| Crystal | Case | Method | Remark | log10 of the reactive sticking coefficient at 300 °C, neglecting site blocking by the layer |
|---|---|---|---|---|
| the reaction chd* → cyclo[CH2CHCHCHCHCH]* + H* on Mo(110) precovered with 1.8 CH2CHCHCH2 per nm² | 1.12 nm² cell, chd: 1,3-cyclohexadiene | harmonic transition-state theory on optB88-vdW//rev-vdW-DF2 | the same calculation in rev-vdW-DF2 missed its lab check on clean surfaces' barriers; the layer has a lower arrangement that the search missed; any barrier to entering the layer is left out; may be too fast, as any rise to the separated fragments isn't counted | 0.0 |
| the reaction NH3* → NH2* + H* on Ru(10-15) precovered with 1.2 chd per nm² | 1.69 nm² cell, chd: 1,3-cyclohexadiene | harmonic transition-state theory on rev-vdW-DF2 | this method missed its lab check on clean surfaces' barriers; any barrier to entering the layer is left out | -0.9 |